compound & symmetry & system & functional & remark & overall reaction energy per atom removed [eV] \\
\hline
fluorinated α-Al$_{2}$O$_{3}$(0001) with 15.3 F/nm² & - & reaction Al* + 3 F* + HCOOH(g) → Al vacancy + AlF2(HCOO)(g) + HF(g) at a top Al atom (originally bonded to 3 O and 3 F), surface unit cell of 1.37 nm² & r2SCAN+rVV10 & this method missed its lab check on which materials etch & 4.50 \\
bulk crystalline InF$_{3}$ & R-3c & etch reaction InF3(s) + CH3OH(g) → InF2(OCH3)(g) + HF(g) & rev-vdW-DF2//r2SCAN+rVV10 & only r2SCAN+rVV10 has a lab check's verdict & 3.17 \\